gaseous MoH⁻, quintet, anion of: molybdenum monohydride by ωB97X-D3(BJ) (remark: a ground state's spin is unsure) -> Mo partial atomic charge (Hirshfeld) -0.75 e, H partial atomic charge (Hirshfeld) -0.25 e, Mo Hirshfeld spin population 4.00, H Hirshfeld spin population 0.00
SiH3(NEt2) adsorbed on Ru(0001), with a quarter layer of O in hcp hollows (2×2), coverage 0.99 per nm², intact by vdW-DF2 (remark: at best metastable, as a reacted form is lower in r2SCAN+rVV10) -> shortest adsorbate–surface H–Ru distance 1.87 Å
surface reaction cyclo[CH2CH2CH2CH2CHCH](ads) → cyclo[CH2CH2CH2CHCHCH](ads) + H(ads) on Mo(321) by rev-vdW-DF2 -> dTS(C-H), breaking bond 1.53 Å, absolute value of the transition-state imaginary frequency, frozen slab 735 cm⁻¹, net adsorbate charge at the transition state from Bader analysis -0.66 e, E_ZPE(TS) − E_ZPE(IS) -0.09 eV
bare (110) face of GaAs, Br atom (bonded to Ga of the surface) of reacted HBr (split into Br (on Ga) and H (on As)), adsorbed at a surface density of 0.74 × 10¹⁴ per cm² by r²SCAN on r²SCAN+rVV10 geometries (remark: other products may be lower) -> Bader charge on Br in the ground state -0.58 e, Bader charge on core-ionised Br, counting the hole's positive charge 0.08 e, extra electrons in the adsorbate's Bader volumes with the core hole relative to the ground state (overestimate of charge transfer) 0.33
polar o-ZrO2 with 6.25% of the cations replaced by Mg and 3.12% of the O sites left vacant as compensation, (111) film, εxx = εyy = 0%, single SQS cell (Zr30Mg2O62) by r²SCAN+rVV10 -> effective coordination number of magnesium 5.4, average bond length lav of Mg 2.088 Å, effective coordination number of zirconium 6.6, average bond length lav of Zr 2.136 Å, effective coordination number of oxygen 3.4, average bond length lav of O 2.134 Å
aqueous conversion of [Hf(C2F3O2)(OH)3(H2O)2] (distorted octahedral, singlet, ligand bound by 1 carboxyl O) to [Hf(C2F3O2)(OH)3(H2O)3] (capped octahedral, singlet, ligand bound by 1 carboxyl O), balanced by liquid water; ligand, in any protonation state: trifluoroacetate by ωB97M-V/SMD//B3LYP-D4 with no outer waters (remark: not checked against measurements) -> ΔG⦵ at 25 °C 22.7 kJ mol⁻¹
c-silicon, iron interstitial defect (Fe_i), charge +1, spin 3/2, about C3v symmetry, nucleus: Si with 4 Si at 2.35 to 2.36 Å, 4.53 Å from the atom with the most spin, mean of 3 alike by HSE06 hybrid DFT (remark: the isotropic part lacks core polarization) -> ²⁹Si a_iso -2.25 MHz, axial spin-dipolar term b of the ²⁹Si A-tensor (A∥ = a_iso + 2b) -0.31 MHz
aqueous equilibrium [Ce(H2O)8]³⁺ + C10H12N2O8⁴⁻ ⇌ [Ce(C10H12N2O8)(H2O)2]⁻ + 6 H2O, ligand, in any protonation state: ethylenediaminetetraacetate by ωB97M-V/SMD//B3LYP-D4 with no outer waters (remark: this method missed its lab check; the method's mean absolute error on like measurements is 8.1 log units) -> log10 of the stability constant at 25 °C 43.6, ΔrG° at 25 °C -249.0 kJ mol⁻¹
amorphous HfO2 with 6.7 OH per nm², tetrakis(dimethylamido)hafnium adsorbed on a full inhibitor layer of trichloro(propyl)silane (bound by Si(nPr)Cl3 + H* → SiC3H7Cl2* + HCl; 2.5 per nm²), less one molecule per cell,, 1.19 nm² cell by optB88-vdW//r²SCAN+rVV10 (remark: not checked against measurements; one patch of a glass that a learned potential made) -> molecular ΔE_ads (negative for binding) -1.28 eV
paratellurite (tellurium dioxide), silicon incorporated on the tellurium sublattice (SiTe), best-case growth conditions for incorporation, μ_Si = -5.89 eV and μ_Te = 0 eV with the elemental standard states as zero by r²SCAN with HSE06 band edges (remark: not checked against measurements) -> ΔEf(q = 0) with the Fermi energy at the VBM 1.82 eV, ΔEf(q = -1) with the Fermi energy at the VBM 5.15 eV, ΔEf(q = -2) with the Fermi energy at the VBM 8.18 eV, formation energy for EF in the middle of the band gap 1.82 eV
Cl in place of one Al atom 2.9 Å below the Al-terminated NiAl(100) surface by BEEF-vdW on rescaled rev-vdW-DF2 geometries (remark: the same calculation in rev-vdW-DF2 missed its lab check on pure metals; the clean slab may be magnetic; run without spin, though it may be magnetic) -> substitution energy ΔE_sub (Cl source: HCl gas minus 0.5 H2, Al sink: solid Al) 4.26 eV
additional copper atom in the amorphous MgSiO3 matrix, midgap Fermi level by r2SCAN meta-GGA (remark: not checked against measurements; a learned potential made the glass) -> energetically favoured charge state 1 e
Sm-doped tetragonal (P42/nmc) HfO2 with Sm on 18.8% of cation sites and compensating vacancies on 4.69% of O sites, fully relaxed, single Hf26Sm6O61 SQS by DFT-LDA (remark: the same calculation in r2SCAN+rVV10 missed its lab check; the tetragonal cell is distorted, and is tetragonal only on average; the cell is held, and may deform if free; nearer to cubic than to tetragonal) -> average clamped static dielectric constant 26.7, smallest principal static relative permittivity, strain-clamped 24.4, middle principal static relative permittivity at fixed strain 27.3, largest principal static dielectric constant at fixed strain 28.4
gas-phase ion-pair formation e⁻ + B(allyl)Me2 → BMe2⁺ + allyl⁻ + e⁻ by B2GP-PLYP-D3(BJ)//ωB97X-D3(BJ) (remark: not checked against measurements) -> 0 K thermochemical limit for the reaction 9.20 eV
substitutional Ti impurity at a lattice site 1.8 Å beneath the (100) surface of Rh by r²SCAN+rVV10 on rescaled rev-vdW-DF2 geometries (remark: the same calculation in rev-vdW-DF2 missed its lab check on pure metals) -> reaction energy ΔE for host + Ti(s) → Ti-substituted host + Rh(s) -2.86 eV, solute segregation energy (zero at the corresponding site 3.7 Å deep, negative where this site is more stable) -0.51 eV
interface between NaCl-type TiN(001) and fcc Ir(111), stack given from the bottom upwards, 11:16 matched surface cells, coherency strain up to 1.8%, azimuthal misorientation 4° between successive crystals' close-packed rows by r2SCAN meta-GGA (remark: an idealized interface; a lower structure may exist) -> interlayer spacing (between the lower TiN and the upper Ir) 2.45 Å, shortest distance from N atoms in the lower TiN to atoms of the upper Ir slab 2.14 Å, shortest distance from Ti atoms in the lower TiN to atoms of the upper Ir slab 2.50 Å
substitutional Nb at the Mo site in a freestanding 2H-MoS2 monolayer under a tensile biaxial strain of 4% by rev-vdW-DF2 (remark: such values missed their lab check) -> (+1/0) donor level above the valence band -0.26 eV, (+1/0) donor level below the conduction band 1.16 eV, vacuum-referenced (+1/0) charge transition level -6.20 eV, (0/−1) acceptor level above the valence band 0.44 eV, (0/−1) acceptor level below the conduction band 0.47 eV, vacuum-referenced (0/-1) charge transition level -5.50 eV
a free-standing (100) film of 6 cation layers cut from antipolar orthorhombic (Pbca) ZrO2, indexed on a 10.1 × 5.3 × 5.1 Å cell, with 2 × (O replaced by 2 F) on each face per 27 Å² cell by one-shot HSE06 on r²SCAN+rVV10 orbitals and geometries (remark: not checked against measurements; the k-mesh can miss a band edge) -> ionization energy averaged over both surfaces 8.59 eV, electron affinity averaged over both surfaces 3.18 eV, calculated energy gap (counting any surface states) 5.4 eV
Pt(001)/P4mm-PbTiO3(001)/Pt(001) junction in short circuit, 17 cation planes thick, ending in PbO, fcc Pt strained to fit the film, abrupt single-domain model, with Ca in place of all the outermost cations at its top interface, at the bottom electrode by PBEsol with a finer k-mesh on r²SCAN+rVV10 geometries (remark: the same calculation in r2SCAN+rVV10 missed its lab check; carriers spilled into the film in r2SCAN+rVV10, so barriers and fields reflect a pinned band edge, not the interface; includes any change in the interface's bonding) -> change in electron barrier height on polarisation reversal (pointing away from the electrode minus towards it) 0.03 eV
ion-pair production in the gas phase (e + CrO2F2 → CrO2F⁺ + F⁻ + e) by ωB97M-V//ωB97X-D3(BJ) (remark: not checked against measurements) -> 0 K thermochemical limit for the reaction 11.93 eV
glassy SiO_x at x = 1.75 (Si40O70 structural model), one H2O molecule, diffusion bottleneck of a single cell, in an Si8O7 ring, centered 2.43 Å from the closest atom of the guest-free glass, closest contact d(H–O) = 1.85 Å by rev-vdW-DF2 on r²SCAN+rVV10 geometries (remark: not checked against measurements; the glass is a bond-switching model) -> gas permeation barrier, taken as the maximum insertion energy along the easiest path through the glass with respect to the free gas 0.09 eV, migration barrier from the lowest-energy site to the highest saddle point on the most favorable path through the glass 0.62 eV
a-SiO2 with a free-OH surface coverage of 1.4 groups/nm², etch step (*O)2SiF2 + HF(g) → (*O)SiF3 + *OH (HF breaking the Si-O back bond; once the site has reacted with 1 HF), central Si with r(Si–F) = 1.58, 1.58 Å and r(Si–O) = 1.59, 1.60 Å before reaction, scissile bond 1.60 Å, A_cell = 1.45 nm² by HSE06-D3(BJ)//r²SCAN+rVV10 (remark: r2SCAN+rVV10 missed its lab check on barriers; one patch of a glass that a learned potential made; one site of one small amorphous model; the surface is metastable, as it has a lower form) -> E_act (adsorbed reactants → TS) 0.99 eV, energy of the transition state with respect to the infinitely separated reactants 0.58 eV, Ea,rev 0.91 eV
hexagonal La3HfSb5 in P63/mcm, relaxed using the r2SCAN functional by r2SCAN meta-GGA (remark: without dispersion, so weakly bound layers or chains may lie too far apart) -> ballistic-limit conductance per cross-sectional area, current crossing the (0001) plane 0.275 ×10¹⁵ S/m², ballistic-limit conductance per cross-sectional area, current crossing the (10-10) plane 0.108 ×10¹⁵ S/m², ballistic-limit conductance per cross-sectional area, current crossing the (11-20) plane 0.111 ×10¹⁵ S/m², ballistic-limit conductance per cross-sectional area, current crossing the (10-11) plane 0.242 ×10¹⁵ S/m²
bare (111) face of platinum, reaction Hf(NMe2)4 → C8H23HfN4* + H* (by C-H scission; Hf(NMe2)4 = tetrakis(dimethylamido)hafnium) at a full inhibitor layer of bis(dimethylamino)dimethylsilane (bound by SiMe2(NMe2)2 → SiC6H17N2* + ½ H2; 1.2 per nm²), surface cell area 1.67 nm², p = 10 Pa by transition-state theory on rev-vdW-DF2//r²SCAN+rVV10 (remark: not checked against measurements; an unconfirmed saddle; assumes that the H is carried off; other bonds change too; with estimated vibrations) -> log10 of the net rate per site in s⁻¹ at 150 °C, for this reaction in the absence of competing ones -1.1, log10 of the net rate per site in s⁻¹ at 250 °C, for this reaction in the absence of competing ones -2.1, log10 of the net rate per site in s⁻¹ at 350 °C, for this reaction in the absence of competing ones -2.7